First-principles data

Si, Be_Si, N_defect = 1e20 cm^-3, charge state -2, free-carrier scattering omitted by PBEsol (partly with r²SCAN force constants) + T-matrix and Boltzmann transport (remark: the same calculation in r2SCAN missed its lab check on dopants that give free carriers) -> 300 K lattice thermal conductivity with phonon MFPs boundary-limited to 20 nm 13.9 W/mK, 300 K lattice thermal conductivity with phonon MFPs boundary-limited to 100 nm 30.4 W/mK, 300 K lattice thermal conductivity with phonon MFPs boundary-limited to 1000 nm 57.7 W/mK
amorphous InGaZnO4 (cooled at 270 K/ps), O atom (bonded to 2 In and 1 Ga at 1.81 to 2.26 Å), defect-free, quenched sample 1 by r2SCAN (remark: such values missed their lab check; a learned potential made the glass) -> oxygen-17 quadrupolar coupling C_Q 5.21 MHz, electric field gradient asymmetry parameter 0.84